Q: What does rev-vdW-DF2 give for adsorbed NH2 on Ru(10-15) with preadsorbed O at 8.9 atoms/nm² (1.35 nm² cell) (remark: the layer rearranges into a higher form than its reference, and a lower one may exist; the search may have missed a lower arrangement of the layer)?
A: The total net Bader charge summed over the adsorbate atoms is -0.22 e, the work function shift upon adsorption is -0.15 eV and the highest harmonic vibrational frequency of the adsorbate is 3432 cm⁻¹.

Q: What does rev-vdW-DF2 give for NH2 adsorbed on the Mo(110) surface?
A: The total net Bader charge summed over the adsorbate atoms is -0.51 e, the Δφ on adsorption at 1.12 nm² per adsorbate is -0.32 eV and the highest harmonic vibrational frequency of the adsorbate is 3397 cm⁻¹.

Task: estimate the rev-vdW-DF2 result for Ir(CF3C(O)CC(CF3)O) adsorbed on Ir(111).
Answer: total net Bader charge summed over the adsorbate atoms -0.75 e, Δφ on adsorption at 1.61 nm² per adsorbate 0.10 eV and highest harmonic vibrational frequency of the adsorbate 1372 cm⁻¹

Q: What does rev-vdW-DF2 give for CCHC(O)CHCC adsorbed on the Rh(211) surface?
A: The total net Bader charge summed over the adsorbate atoms is -0.95 e, the Δφ on adsorption at 1.07 nm² per adsorbate is 0.55 eV and the highest harmonic vibrational frequency of the adsorbate is 3043 cm⁻¹.